K3SmAs2S8 (space group C2/c)
functional: DFT-PBEsol
lattice parameter a: 10.328 angstrom
unit-cell edge length c: 8.887 angstrom
beta: 117.50 °